First-principles data

Task: estimate the self-consistent phonons (a learned potential corrected by r2SCAN+rVV10, on DFT's structure as the potential relaxed it when warm) result for BaCu<sub>2</sub>S<sub>2</sub> (space group I4/mmm) (temperature: 300).
Answer: static ω<sub>min</sub> in the supercell (SCPH, r2SCAN-corrected ML potential, T = 300 K) 29 1/cm, static-limit frequency of the lowest-lying mode that doubles the unit cell, from SCPH at 300 K with a machine-learned potential corrected to the r2SCAN level 49 1/cm, static SCPH frequency of the lowest zone-center optical mode at 300 K using an r2SCAN-corrected MLIP 73 1/cm, static ω of the lowest optical phonon at Γ (if polar, T = 300 K, SCPH, r²SCAN-corrected ML potential) 73 1/cm, σ^A (300 K, SCPH, r²SCAN-corrected MLIP, incl. zero-point motion) 0.40 and vibrational contribution to the free energy at 300 K by SCPH with an interatomic potential corrected to the r2SCAN level -35.9 meV per atom